Lu3PBi2 (space group P-3m1) by SevenNet-0 (machine-learned potential) (remark: without LO-TO splitting) -> highest Γ-point phonon frequency 270 1/cm
InNiPtMg (space group F-43m), uniaxially strained by +2% along [111], zero transverse strain by PET-OMAD-S (machine-learned potential) -> E(ε) − E(0) 4.078 meV atom⁻¹, uniaxial stress (tension positive) 4.086 GPa
BiNaCs2 (space group P6_3/mmc) by GGA-PBEsol -> formation energy from the elements -0.41 eV atom⁻¹
Mo6TaNb2 (space group C2/m) by SevenNet-l3i5 (machine-learned potential) -> lowest optical-branch frequency at the BZ center (negative for an imaginary mode) 102.4 1/cm